First-principles data

At the r²SCAN+rVV10 with HSE06 band edges level, trigonal SiTe2(10-10) on a monoclinic LaVO4(001) substrate (remark: this method failed a lab check: a barrier's change between two metals on one substrate) shows an n-type SBH of 2.83 eV and a p-type SBH of 2.29 eV.

According to r²SCAN+rVV10 with HSE06 band edges, hexagonal TaS2(0001) on a trigonal ZrSe2(0001) substrate (remark: this method failed a lab check: a barrier's change between two metals on one substrate) has an n-type SBH of 0.79 eV and a p-type SBH of 0.05 eV.

At the r²SCAN with HSE06 band edges level, CoSi2 on Si(001), with segregated Y (remark: this method failed its lab check) shows an n-type SBH of 0.32 eV and a p-type SBH of 0.80 eV.

According to r²SCAN+rVV10 with HSE06 band edges, delafossite PtCoO2(11-20) on a rutile CoF2(100) substrate (remark: this method failed a lab check: a barrier's change between two metals on one substrate) has an n-type SBH of 3.21 eV and a p-type SBH of 1.76 eV.